Compound, System, Theory, "Mayer BO (F-S, longer additional reactant–reactant bond)", Total Hirshfeld charge of the reactant 1 fragment [e], Spin density summed over the first reactant's atoms
"protonolysis intermediate (RhF6 + CH3SH → Rh(CH3S)F5 + HF, gas phase)", "quartet, whose only reacting bonds are the old Rh-F and the new H-F", ωB97X-D3(BJ), 0.16, -0.70, 1.29